Simulation summary

According to r²SCAN, Ca₈SrP [#164] has a largest atomic magnetic moment of 0.07 μ_B, a spontaneous magnetization of 0.03 T and an unsigned degree of spin polarisation at EF of 19 %.
At the r²SCAN level, Ru₇Ti₅Sb₃ [#160] (remark: the magnetic order is undecided) shows a largest atomic magnetic moment of 0.15 μ_B, a spontaneous magnetization of 0.02 T, an unsigned degree of spin polarisation at EF of 63 % and an E(lowest non-FM order) − E(FM) of 3 meV per magnetic atom.